Simulation summary

Al2Cu2Ca in I4/mmm, #139 / GGA-PBEsol (remark: doubtful) / DOS within ~0.2 eV of EF 0.461 states/eV per atom
NiHf2Ge2(010) in C2/m, #12, 7.8 Å thick film / HSE / DOS within ~0.2 eV of EF 0.559 states/eV per atom
Mo4W4Ta(100) in I4/mmm, #139, 4.7 Å thick film / r²SCAN / DOS within ~0.2 eV of EF 1.784 states/eV per atom
PtCo2Ir(11-20) in R-3m, #166, 4.0 Å thick film / GGA-PBEsol / DOS within ~0.2 eV of EF 1.663 states/eV per atom / largest local spin magnetic moment μ_spin 1.968 μB
NiPt2PdGe2 in P3m1, #156 / HSE / DOS within ~0.2 eV of EF 0.266 states/eV per atom
Co3Ti2Si(10-10) in P6_3/mmc, #194, 8.3 Å thick film / r²SCAN / DOS within ~0.2 eV of EF 1.057 states/eV per atom
Ga3NiCo2(10-10) in P-3m1, #164, 7.0 Å thick film / GGA-PBEsol / DOS within ~0.2 eV of EF 0.614 states/eV per atom / spin polarization P close to the Fermi level -25.48 % / largest local spin magnetic moment μ_spin 0.545 μB
SnHgYb(11-20) in P6_3mc, #186, 7.2 Å thick film / r²SCAN / DOS within ~0.2 eV of EF 0.297 states/eV per atom
Pd3Ag4 in Immm / r²SCAN+D3(BJ)-ATM / DOS within ~0.2 eV of EF 0.324 states/eV per atom
ZnCo2Ge(110) in P4/mmm, #123, 6.0 Å thick film / HISS / DOS within ~0.2 eV of EF 0.305 states/eV per atom
AuMn4C2As(11-20) in P-6m2, #187, 5.9 Å thick film / HSE12s / DOS within ~0.2 eV of EF 0.237 states/eV per atom / spin polarization P close to the Fermi level 33.84 % / largest local spin magnetic moment μ_spin 3.963 μB
B4NP2As in Cm / TM / DOS within ~0.2 eV of EF 0.058 states/eV per atom
In2Pd(111) in Fm-3m, #225, 18.3 Å thick film / r²SCAN+D3(BJ) (remark: doubtful) / DOS within ~0.2 eV of EF 0.395 states/eV per atom
TiRuFeAl in F-43m / DFT-LDA / DOS within ~0.2 eV of EF 0.959 states/eV per atom / mean carrier speed at the Fermi energy 2.512 10⁵ m/s / spin polarization P close to the Fermi level -46.31 % / largest local spin magnetic moment μ_spin 0.709 μB
Sn3ZnAu3(11-20) in R-3, #148, 7.9 Å thick film / sX-LDA (remark: doubtful) / DOS within ~0.2 eV of EF 0.338 states/eV per atom
ZrVGe in I4/mmm / vdW-DF-C09 / DOS within ~0.2 eV of EF 0.569 states/eV per atom
Bi2ZrHf3As2(11-20) in P3m1, #156, 7.8 Å thick film / HSE / DOS within ~0.2 eV of EF 0.509 states/eV per atom
Ga3Pd2Mg2(001) in C2/m, #12, 6.2 Å thick film / HSE / DOS within ~0.2 eV of EF 0.706 states/eV per atom
Ir8Ni3 in C2/m, (001) surface, 9.3 Å film / r²SCAN / DOS within ~0.2 eV of EF 1.610 states/eV per atom
Zn5Rh6B(001) in Immm, #71, 6.1 Å thick film / AM05 / DOS within ~0.2 eV of EF 0.951 states/eV per atom
Fe8N in I4/mmm, (101) surface, 16.5 Å film / GGA-PBEsol / DOS within ~0.2 eV of EF 0.854 states/eV per atom / spin polarization P close to the Fermi level -18.88 % / largest local spin magnetic moment μ_spin 2.865 μB
Mn3Ir in Pm-3m, (111) surface, 4.1 Å film / PBEsol+SOC / DOS within ~0.2 eV of EF 1.081 states/eV per atom
In2Au2Sn in P21/m, (010) surface, 7.1 Å film / r²SCAN / DOS within ~0.2 eV of EF 0.518 states/eV per atom
Pt3Zn2, (0001) film, about 11 Å thick ({111} on the underlying cubic axes) / LDA+SOC / DOS within ~0.2 eV of EF 0.540 states/eV per atom